Simulation summary

Task: estimate the HSE06 hybrid DFT result for the Zr-vacancy pair (Zr_Hf–v_O) in baddeleyite-type hafnium dioxide (on the O site with 3 Hf neighbours at a mean 2.08 Å, net spin 0 μB at charge +2 and 1 μB at charge +1) (remark: the host also self-traps holes; such barriers missed their lab check, and real ones can be far lower).
Answer: classical hole capture barrier at charge +1 from the configuration coordinate diagram 1.37 eV and Marcus barrier for hole capture in charge state +1 1.18 eV